Formula	Case	Theory	Remark	Surface density of contacts between the film's Al and the electrode's C [per nm²]	Minimum d(Al–C) across the interface (film Al, electrode C) [Å]	Mean interfacial bond length between film Al and electrode C [Å]	Surface density of contacts between the film's Al and the electrode's Ti [per nm²]	Minimum d(Al–Ti) across the interface (film Al, electrode Ti) [Å]	Mean interfacial bond length between film Al and electrode Ti [Å]
short-circuited MIM structure (insulator: wurtzite AlN(0001), electrodes: TiC(110))	8 cation planes thick, rock-salt TiC strained to fit the film, single domain, at the interface that the polarization points away from	r²SCAN+rVV10	not checked against measurements; an electrode reconstructed; an interface reacted	4.8	2.01	2.10	14.4	2.59	2.98